Computed values

- wurtzite AlN (P63mc), lithium incorporated on the aluminum sublattice (Li_Al), charge -1, spin 1/2, about C3v symmetry, nucleus: Al with 4 N at 1.87 to 1.91 Å, 1.89 Å from the atom with the most spin, mean of 3 alike: DD-PBE0 on HSE06 geometries ²⁷Al quadrupolar coupling constant 5.51 MHz, Voronoi atomic spin population ρ -0.003 electrons
- α-Al2O3 (R-3c), rhodium in an interstitial position (Rh_i), charge 0, spin 1/2, about C1 symmetry, nucleus: Al with 5 O at 1.78 to 2.20 Å and 1 Rh at 2.16 Å, 2.16 Å from the atom with the most spin: PBEsol on HSE06 geometries ²⁷Al quadrupolar coupling constant -16.1 MHz, Voronoi atomic spin population ρ -0.014 electrons